DFT results

According to LAK on r2SCAN geometries, an O atom (bonded to 2 Ga and 1 Zn; 3.15 Å from the defect) at interstitial H (charge +1; as a hydroxyl; nearest metals Ga at 2.3 Å, Ga at 2.4 Å, Zn at 2.6 Å, Zn at 2.6 Å and Ga at 2.9 Å) in amorphous-phase InGaZnO4 (remark: such values missed their lab check; a learned potential made the glass) has a ¹⁷O C_Q of -5.41 MHz.